Computed values

MACE-MPA-0 (machine-learned potential) run on Cr3Pd2 (I4/mmm) (remark: doubtful: it relaxed to a cell whose proportions differ from the given one's by over 8%) finished: Voigt–Reuss–Hill shear modulus = 47.39 GPa, Hill Young's modulus EH = 127.5 GPa, elastic constant C11 = 191.2 GPa, elastic constant C12 = 91.33 GPa, elastic constant C13 = 127.2 GPa, elastic constant C33 = 165.2 GPa
rev-vdW-DF2 run on Au1 N2 Te1 (#2) finished: Voigt–Reuss–Hill shear modulus = 3.65 GPa, Hill Young's modulus EH = 9.63 GPa, ν_VRH = 0.319